DFT results

pristine (100) surface of TiN, reaction GaCl3 → GaCl2* + Cl* at a full inhibitor layer of aniline (bound by aniline → C6H6N* + ½ H2; 4.5 per nm²), less one molecule per cell,, cell footprint 1.78 nm², gas pressure set to 10 Pa
functional: transition-state theory on optB88-vdW//r2SCAN+rVV10
remark: not checked against measurements; from a constrained structure, not a true saddle; no saddle was found; with estimated vibrations
log10 of the reactive uptake coefficient at 250 °C: 0.0